First-principles data

r²SCAN run on Cd5S3SeTe (R3m), at 8 GPa finished: relative volume change = -8.516 %
HSE06 run on RbAgSiCl6 (P312), at 4 GPa finished: relative volume change = -16.95 %
r²SCAN run on TaV2Nb2Si10 (I4/mmm), pressurized to 2.5 GPa finished: relative volume change = -1.336 %
HSE06 run on PbCd2SeTe2 (P3m1), pressurized to 0.5 GPa finished: relative volume change = -1.371 %
r²SCAN run on Pt3Ge (I4/mcm), pressurized to 9 GPa finished: relative volume change = -3.572 %
r²SCAN run on In3Ga4Sb3As4 (R3m), pressurized to 1.5 GPa finished: relative volume change = -2.477 %
r²SCAN run on ZrSnSe2S2 (P-4), pressurized to 1.5 GPa finished: relative volume change = -9.178 %
r²SCAN+D3(BJ) run on SbGaSeTe2 (R3m), pressurized to 4 GPa finished: relative volume change = -9.117 %